Calculated properties

ScAgIn2 in Fm-3m; DFT-LDA; formation energy -0.27 eV per atom
rhombohedral MgHg4SeTe4 in R3m, No. 160; rSCAN (remark: doubtful: it includes the strain energy of another functional's geometry); formation energy -0.39 eV per atom
hexagonal Ti6AuTe2 in P-62m, No. 189; AM05; formation energy -0.45 eV per atom
Ca2AuIn3 in Cm; GGA-PBEsol; formation energy -0.57 eV per atom
tetragonal ZnAt2 in I-42d, No. 122; r²SCAN; formation energy -0.79 eV per atom
trigonal Cd3ZnS3Te in P3m1, No. 156; PET-OMat-S (machine-learned potential); formation energy -0.57 eV per atom
tetragonal Tl2PtBr2Cl4 in I4/mmm, No. 139; GGA-PBEsol; formation energy -0.79 eV per atom
rhombohedral B4PAsSb2 in R3m, No. 160; N12; formation energy 0.15 eV per atom
Cs5AuI4 in I4/mmm; AM05 (remark: doubtful: it includes the strain energy of another functional's geometry); formation energy -1.32 eV per atom
monoclinic LaZnAl in C2/m, No. 12; MS-PBEl (remark: doubtful: it includes the strain energy of another functional's geometry); formation energy -0.36 eV per atom
K4SnGeSe2Te2 in Pm; PET-MAD-S 1.6 (machine-learned potential); formation energy -0.94 eV per atom
monoclinic Ba2CaSnSe4 in P2/m, No. 10; GGA-PBEsol; formation energy -1.62 eV per atom
InVO4 in Cmcm; GGA-PBEsol; formation energy -2.09 eV per atom
trigonal BaCaAu2Bi2 in P-3m1, No. 164; BLYP (remark: doubtful: it includes the strain energy of another functional's geometry); formation energy -0.78 eV per atom
hexagonal FrScTe2 in P63/mmc, No. 194; rVV10; formation energy -1.20 eV per atom
cubic PbS2 in Fd-3m, No. 227; HSE; formation energy 0.04 eV per atom
cubic Mg2YAg in F-43m, No. 216; r²SCAN; formation energy -0.20 eV per atom
ZrSn2S2Se4 in C2/m; PET-OMAD-S+D3(BJ) (machine-learned potential); formation energy -0.71 eV per atom
tetragonal Ba5Au2O8 in I4/mmm, No. 139; MACE-MPA-0 (machine-learned potential); formation energy -2.01 eV per atom
Mg2AgAl in P63/mmc; optB88-vdW (remark: doubtful: it includes the strain energy of another functional's geometry); formation energy -0.12 eV per atom
orthorhombic ZrTa2Ru6In3 in Cmmm, No. 65; GGA-PBEsol; formation energy -0.35 eV per atom
monoclinic Ca2V2O7 in C2/m, No. 12; DFT-LDA (remark: doubtful: it includes the strain energy of another functional's geometry); formation energy -3.07 eV per atom; vs observed: Ca2V2O7 (P-1): formation enthalpy = -3083.4 kJ/mol (298 K)
tetragonal CsTl2NbTe4 in I-42m, No. 121; GGA-PBEsol; formation energy -0.43 eV per atom
triclinic Na2Al2Se3S in P1, No. 1; PET-OMat-S (machine-learned potential); formation energy -1.08 eV per atom
orthorhombic CsCuCdTe2 in Cmme, No. 67; PET-OMat-S (machine-learned potential); formation energy -0.54 eV per atom
Ta6CuSn in Pm-3; SevenNet-0 (machine-learned potential); formation energy 0.02 eV per atom
BaAuGe2 in R-3m; HSE (remark: doubtful: it includes the strain energy of another functional's geometry); formation energy -0.45 eV per atom
monoclinic BaPO3 in C2/m, No. 12; HSE; formation energy -2.00 eV per atom
Ta2WMo3 in Amm2; LAK (remark: doubtful: it includes the strain energy of another functional's geometry); formation energy -0.05 eV per atom
monoclinic Mg3Zn3SSe2Te3 in Pm, No. 6; PBEsol+D3(BJ) (remark: doubtful: it includes the strain energy of another functional's geometry); formation energy -0.71 eV per atom
Zn2Ga3InO8 in R-3m; rSCAN (remark: doubtful: it includes the strain energy of another functional's geometry); formation energy -1.94 eV per atom
Sc2NiGa in P4/mmm; r²SCAN+rVV10; formation energy -0.59 eV per atom